Calculated properties

Compound & Symmetry & Functional & Result & measured \\
\hline
As2 Mn1 O8 Sr1 & #147 & r2SCAN+U & theoretical density 4.58 g cm⁻³; decomposition energy ΔE$_d$ (compound minus competing phases) 58 meV/atom & - \\
Cs2 In3 & #139 & r²SCAN & theoretical density 4.98 g cm⁻³; decomposition energy ΔE$_d$ (compound minus competing phases) -16 meV/atom; cohesive energy E$_c$ 2.02 eV atom⁻¹; DOS at the Fermi level 0.03 per eV per atom & - \\
N1 Ni3 Pt1 & #221 & r²SCAN & theoretical density 11.92 g cm⁻³; decomposition energy ΔE$_d$ (compound minus competing phases) 41 meV/atom; cohesive energy E$_c$ 4.92 eV atom⁻¹; DOS at the Fermi level 1.09 per eV per atom & - \\
Al1 Co1 Fe1 O4 & #74 & GGA-PBE & theoretical density 4.80 g cm⁻³; decomposition energy ΔE$_d$ (compound minus competing phases) 139 meV/atom; cohesive energy E$_c$ 5.34 eV atom⁻¹; DOS at the Fermi level 0.33 per eV per atom & - \\
cadmium metasilicate & #148 & r²SCAN & theoretical density 6.05 g cm⁻³; decomposition energy ΔE$_d$ (compound minus competing phases) 151 meV/atom; cohesive energy E$_c$ 5.07 eV atom⁻¹ & CdSiO3 (orthorhombic): density 4.93 g/cm³ (298 K) \\
Cl5 Ge2 K1 & #140 & r2SCAN+rVV10 & theoretical density 2.95 g cm⁻³; decomposition energy ΔE$_d$ (compound minus competing phases) 8 meV/atom; cohesive energy E$_c$ 3.27 eV atom⁻¹ & - \\
Y2SeCl2 & R-3m & r2SCAN+rVV10 & theoretical density 4.34 g cm⁻³; decomposition energy ΔE$_d$ (compound minus competing phases) 39 meV/atom; cohesive energy E$_c$ 5.05 eV atom⁻¹; DOS at the Fermi level 0.41 per eV per atom & - \\
ordered Na$_{0.5}$Li$_{0.5}$O$_3$ & #122 & r²SCAN & theoretical density 2.16 g cm⁻³; decomposition energy ΔE$_d$ (compound minus competing phases) 141 meV/atom; cohesive energy E$_c$ 3.03 eV atom⁻¹ & - \\
Tl3Fe5O9 & P-1 & r²SCAN & theoretical density 7.12 g cm⁻³; cohesive energy E$_c$ 4.59 eV atom⁻¹ & - \\
Hf3SnN & Pm-3m & r2SCAN+rVV10 & theoretical density 12.63 g cm⁻³; decomposition energy ΔE$_d$ (compound minus competing phases) 278 meV/atom; cohesive energy E$_c$ 6.47 eV atom⁻¹; DOS at the Fermi level 1.07 per eV per atom & - \\
Gd4 O4 Se3 & #38 & GGA-PBE & theoretical density 7.42 g cm⁻³; decomposition energy ΔE$_d$ (compound minus competing phases) -9 meV/atom; cohesive energy E$_c$ 5.98 eV atom⁻¹ & Gd4 O4 Se3 (phase not stated): density 7.35 g/cm³ (directly measured density) \\
Cl5 K3 Ni1 & #193 & r2SCAN+U & theoretical density 2.60 g cm⁻³ & - \\